With r2SCAN, we obtain for substitutional rhenium on the indium site (Re(In)) in InAl3As4 [P-43m] (ordered alloy) (remark: the spin is unsure) an unpaired electron count at charge +2 of 2, an unpaired electron count at charge +1 of 1, an unpaired electron count at charge 0 of 0.0, an unpaired electron count at charge -1 of 1, a μ_Re in the PAW sphere at defect charge state q = +2 of 1.53 μB and a μ_Re in the PAW sphere at defect charge state q = +1 of 0.79 μB. Calculations on one impact of a neutral 35 eV Ar atom on Si(100)-(2×1) with Br-saturated dimers (1 Br on each dimer Si) (normal incidence, aimed 0.1 Å from the highest atom (Br), path passing 0.10 Å from Br 2.1 Å above the top and 0.70 Å from Si at the top, slab at 0 K, at peak force on the projectile) with r2SCAN molecular dynamics (remark: one trajectory, not a mean) yield a force felt by the impacting particle of 77.1 eV/Å, a distance r from the incident particle to the nearest Br atom of 1.46 Å, a projectile position along the inward surface normal, with the highest host atom as zero of -3.39 Å and a projectile KE of 1.80 eV. With r2SCAN, we obtain for substitutional sulfur on the silicon site (S(Si)) in zinc-blende SiGe [F-43m] (an ordered alloy, charge +1, Td symmetry, atom: the defect's S, with 4 Ge as neighbours) (remark: the cell may be too small) a maximum eigenvalue of the atom's 3×3 on-site Hessian block (all other atoms frozen) of 4.63 eV/Å², a middle eigenvalue of the on-site force-constant matrix with all other atoms held fixed of 4.58 eV/Å² and a self-force constant along the softest principal axis with the rest of the lattice frozen of 4.57 eV/Å². Calculations on an O atom (neighbours In at 2.14 Å (which has 5 O), In at 2.19 Å (5 O), In at 2.24 Å (6 O), In at 2.28 Å (6 O)) in amorphous ternary oxide containing indium and zinc in a mole ratio of 2 to 1 (quenched structure 1, no defects, broadening of 1 eV, energy axis shifted so the ZnO peak matches experiment) with r2SCAN with a full core hole (remark: such values missed their lab check; a learned potential made the glass) yield an O K-edge absorption onset at a cross section of 0.25 Mb of 531.66 eV, an O K-edge absorption centroid position in the 528–548 eV window of 538.07 eV, an E_peak (O K-edge XAS, peak 1 of 3) of 534.1 eV, an O K-edge photoabsorption peak location (no. 2 of 3) of 536.9 eV and an energy position of peak 3 of 3 in the O K-edge absorption spectrum of 542.5 eV. With r2SCAN+rVV10//rev-vdW-DF2, we obtain for the conversion of adsorbed Al(CH3)2Cl and adsorbed Ti(CH3)Cl3 into adsorbed Al(CH3)2Cl2 and adsorbed Ti(CH3)Cl2 on Al-terminated Al3Ti(110) (remark: this method puts whole depositions too far uphill; an adsorbate has partly split; may include the slab's own magnetism) a reaction energy for separately adsorbed reactants and products of 0.17 eV. With r2SCAN+rVV10, we obtain for the reaction AsH2* + H* → AsH* + H2(g) (elimination from an adsorbed fragment; the group's H leaves with the other site's H, and its As atom bonds to that site) at two bonded surface atoms (In-AsH2 and As-H) on otherwise clean InAs(110) (1.57 nm² cell) (remark: not checked against measurements; the surface rearranged as it relaxed) an E_rxn to fully separated products of 0.61 eV, a pre-desorption reaction energy (to adsorbed products) of 0.54 eV and a desorption energy of the volatile product of 0.07 eV. Calculations on a normal Si-O bond in the near-interface region of SiO2 on GaN(1-100) (1.3 Å into the amorphous SiO2 from interface 1, total charge 0, reaction: Si-O + H2O → Si-OH + H-O) with HSE06 (remark: one path at one site in one model; the bonds that change differ from those named; may include a change elsewhere in the stack; not checked against measurements) yield an E_IS − E(site⁰) − E(H2O, gas) of 0.07 eV, a ΔE_TS vs. neutral site + H2O(g) of 2.22 eV and a relative energy of the final state (zero: separated neutral site and H2O gas molecule) of -0.25 eV. Calculations on a hydrogen interstitial adjacent to substitutional calcium on the zirconium site (H(i)–Ca(Zr)) in baddeleyite (ZrO2) (charge 0, spin 1/2, about C1 symmetry, nucleus: Zr with 7 O at 2.09 to 2.17 Å, 2.09 Å from the atom with the most spin) with r2SCAN on HSE06 geometries (remark: this charge is never the stable one; the isotropic part is numerically unsure by about 3 MHz; the isotropic part lacks core polarization; in a test radical the isotropic part was over 25% off the all-electron value) yield an isotropic hyperfine parameter a for zirconium-91 of 12.2 MHz. With r2SCAN+rVV10, we obtain for acetic acid adsorbed on chlorinated α-Al2O3(0001), with 5.1 terminal Cl and 5.1 bridging OH per nm² (coverage 0.73 per nm², intact) a shortest O_ads–Al_surf bond distance of 2.01 Å, a closest H···O hydrogen-bonding contact, surface O-H as donor of 1.56 Å, a largest C-O bond length change, adsorbed minus free molecule of -0.064 Å, a maximum adsorption-induced C–C bond length change of -0.022 Å and a largest O-H bond length change, adsorbed minus free molecule of 0.019 Å. Calculations on a surface Ir atom (bonded to 9 Ir, and to C of the adsorbate; 0.1 Å above the adsorbate-free surface's top heavy atom; one of 3 alike) beside intact adsorbed Ir(acac)3 on bare Ir(111) (coverage 0.63 per nm²) with PBEsol ΔSCF on r2SCAN+rVV10 geometries (remark: its lab check passed, but had no case like this) yield an Ir 4f7/2 core-level binding energy relative to E_F (calibrated against one experimental peak) of 60.43 eV and a ΔBE(Ir 4f7/2) vs. the substrate peak of -0.37 eV. With rev-vdW-DF2, we obtain for HCOOH* → CHOH* + O* on Cp-precovered Ru(0001) (1.9 Cp/nm²) (surface cell area 1.59 nm²) an O-C separation at the saddle point for the dissociating bond of 1.86 Å, a TS imaginary mode frequency with a frozen slab (absolute value) of 238 1/cm, a net Bader charge on the adsorbate in the activated complex of -0.75 e and a ZPE(TS) − ZPE(reactant state) of -0.02 eV. Calculations on the prereaction complex for gas-phase formation of Ti(OOH)Cl3 and CH4 from Ti(CH3)Cl3 and H2O2 by protonolysis (spin-zero state) with PBE0-D3(BJ)//ωB97X-D3(BJ) (remark: not checked against measurements) yield an enthalpy change from the free reactants at 298 K of -36.4 kJ mol⁻¹.